Within r²SCAN, vacancy-mediated migration of Be in palladium silicide in P-62m, no. 189 (substitutional on the Pd site, paired with V_Pd) is found to have a Bader charge of Be (in the lowest state) of 1.53 e, a magnetic moment of Be (in the lowest state) of 0 μB, a relaxation volume (in the lowest state) of -9.2 Å³, a shortest Be-Si distance (in the lowest state) of 2.46 Å and a shortest Be-Pd distance (in the lowest state) of 2.54 Å.

Vacancy-mediated migration of Be in zirconium diboride in P6/mmm, no. 191 (substitutional on the Zr site, paired with V_Zr) was studied in r²SCAN, where its Bader charge of Be (in the lowest state) equals 1.60 e, its magnetic moment of Be (in the lowest state) equals 0 μB, its relaxation volume (in the lowest state) equals -6.0 Å³ and its shortest Be-B distance (in the lowest state) equals 1.96 Å.

Be_W in tungsten mononitride in Pm-3m, no. 221 was studied in r²SCAN, where its Bader charge of Be equals 1.66 e, its magnetic moment of Be equals 0 μB, its relaxation volume equals -3.6 Å³ and its shortest Be-N distance equals 1.73 Å.

Within r²SCAN, interstitial Be in Mo3Si in Pm-3n is found to have a Bader charge of Be of 1.25 e, a magnetic moment of Be of 0 μB, a relaxation volume of 11.4 Å³, a shortest Be-Mo distance of 2.01 Å and a shortest Be-Si distance of 2.23 Å.

Within r²SCAN, migration of the Be interstitial in iridium monosilicide in Pnma, no. 62 (lattice parameters b < a < c) is found to have a Bader charge of Be (at the transition state) of 1.59 e, a magnetic moment of Be (at the transition state) of 0 μB, a relaxation volume (at the transition state) of 11.6 Å³, a shortest Be-Ir distance (at the transition state) of 2.03 Å and a shortest Be-Si distance (at the transition state) of 2.05 Å.

Vacancy-mediated migration of Be in tungsten disilicide in I4/mmm, no. 139 (substitutional on the Si site, paired with V_Si) was studied in r²SCAN, where its Bader charge of Be (at the transition state) equals 1.56 e, its magnetic moment of Be (at the transition state) equals 0 μB, its relaxation volume (at the transition state) equals -2.7 Å³, its shortest Be-W distance (at the transition state) equals 2.37 Å and its shortest Be-Si distance (at the transition state) equals 2.47 Å.

Within r²SCAN, vacancy-mediated migration of Be in nickel monoaluminide in Pm-3m, no. 221 (substitutional on the Al site, paired with V_Al) (remark: in the lowest pair an atom of Ni has filled the Al vacancy and left its own site empty) is found to have a Bader charge of Be (in the lowest state) of 1.44 e, a magnetic moment of Be (in the lowest state) of 0 μB, a relaxation volume (in the lowest state) of -11.7 Å³, a shortest Be-Ni distance (in the lowest state) of 2.33 Å and a shortest Be-Al distance (in the lowest state) of 2.84 Å.